Calculated properties

1. N vacancy close to the GaN(1-100)/SiO<sub>2</sub> interface, 3.4-Å depth into GaN relative to interface 2, bonded to 4 Ga atoms: hybrid DFT (HSE06) (remark: one site in one model; a metastable level; this method missed its lab check) vertical level above valence band of GaN (charge +2 to +1) 1.53 eV, relaxation energy after the vertical transition (charge +2 to +1) 1.03 eV, vertical level above valence band of GaN (charge +1 to +2) -0.26 eV, relaxation energy after the vertical transition (charge +1 to +2) 0.76 eV, mass-weighted displacement ΔQ between the charge states (+2/+1) 4.3 amu^½ Å